DFT results

## SnSi8C [Cm]
DFT (PBEsol) results
minimum optical phonon frequency ω_min at the Γ point (imaginary modes negative): 68.02 cm^-1

## Y6AsSe5 [#12]
PET-OMAD-S (machine-learned potential) results
minimum optical phonon frequency ω_min at the Γ point (imaginary modes negative): 77.00 cm^-1

## Sc4AgZn2Al [R-3m]
DFT (PBEsol) results
minimum optical phonon frequency ω_min at the Γ point (imaginary modes negative): 82.59 cm^-1

## NbMo2Pt [#40]
MACE-MPA-0 (machine-learned potential) results
minimum optical phonon frequency ω_min at the Γ point (imaginary modes negative): 54.63 cm^-1

## ordered Hf0.75Ti0.25P [#156]
SevenNet-0 (machine-learned potential) results
minimum optical phonon frequency ω_min at the Γ point (imaginary modes negative): 67.48 cm^-1

## V9Cu [#65]
MACE-MPA-0 (machine-learned potential) results
minimum optical phonon frequency ω_min at the Γ point (imaginary modes negative): 31.85 cm^-1

## Nb5C2 [#15]
PET-OMAD-S (machine-learned potential) results
minimum optical phonon frequency ω_min at the Γ point (imaginary modes negative): 74.33 cm^-1

## Ti4NbN4 [#87]
PET-OMat-S (machine-learned potential) results
minimum optical phonon frequency ω_min at the Γ point (imaginary modes negative): 140.3 cm^-1

## Nb10Mo [#12]
DFT (PBEsol) results
minimum optical phonon frequency ω_min at the Γ point (imaginary modes negative): 117.8 cm^-1

## Hf2AlN MAX phase [#194]
DFT (PBEsol) results
minimum optical phonon frequency ω_min at the Γ point (imaginary modes negative): 58.62 cm^-1

## In2BiO5 [#15]
DFT (PBEsol) results
minimum optical phonon frequency ω_min at the Γ point (imaginary modes negative): -272.8 cm^-1

## La3GeS2 [#71]
MACE-MPA-0 (machine-learned potential) results
minimum optical phonon frequency ω_min at the Γ point (imaginary modes negative): 81.42 cm^-1

## Au6AgIn3 [#11]
PET-OMAD-S (machine-learned potential) results
minimum optical phonon frequency ω_min at the Γ point (imaginary modes negative): 26.40 cm^-1

## Au5Ag4Zn [#123]
DFT (PBEsol) results
minimum optical phonon frequency ω_min at the Γ point (imaginary modes negative): 28.91 cm^-1

## Ta8Cr [#139]
DFT (PBEsol) results
minimum optical phonon frequency ω_min at the Γ point (imaginary modes negative): 78.60 cm^-1

## La4GaSb [#15]
MACE-MPA-0 (machine-learned potential) results
minimum optical phonon frequency ω_min at the Γ point (imaginary modes negative): 38.36 cm^-1